Zn2HgSe3 in P1 was studied in r²SCAN+rVV10, where its E_f equals -0.50 eV atom⁻¹.